Compound	Method	Energy from the start [eV]
Si: silicon with 1 P added and 3 Si removed, in charge state −1, structure fa15a6	PBEsol	0.48
HfO2: polar orthorhombic HfO2 with 1 O and 2 Ti added, and 2 Hf removed, in charge state −2, structure b21928	PBEsol	-0.28